## KYIn2I3Cl3 (space group P1)
DFT (LDA) results
remark: doubtful: it relaxed to a cell whose proportions differ from the given one's by over 8%
E_f: -1.54 eV atom⁻¹